LuZn4FeO7 (P63/mmc): calculated and measured properties

Lattice constant a. Calculations give 3.363 Å with PBE+U. In the lab it is 3.327 Å ((1,4)-type).

Lattice constant c. Calculations give 33.25 Å with PBE+U. In the lab it is 32.53 Å ((1,4)-type).